Computed values

Ba8Sr3CaW4O24 [P-1] / r2SCAN meta-GGA / energy separation ΔE to the next valence band 0.00 eV
Y2H2IBr3 [P3m1] / r2SCAN+rVV10 / electron DOS effective mass 4.6 m₀ / effective conduction band density of states (300 K) 2.5e+20 cm^-3 / energy separation to the next conduction band 0.07 eV / effective mass of a hole (m*<sub>h</sub>) 2.0 m₀ / m<sub>dh</sub>* 4.4 m₀ / effective valence band density of states (300 K) 2.3e+20 cm^-3
K2Ni(C4O2S2)2·2H2O [P21/c] / r2SCAN+rVV10 / abs(C<sub>Q</sub>) for Ni 71.8 MHz / frequency of the uppermost Ni NQR line 36.9 MHz
cubic RhNiMgSb [F-43m] / r2SCAN meta-GGA / unscreened intraband plasma energy 5.71 eV / position of the lowest plasmon resonance 18.03 eV / absorptance averaged over the solar spectrum in the opaque limit 46 % / luminous transmittance of a 10 nm thick film 31 % / average interband ε₂ between 800 and 2500 nm 7.6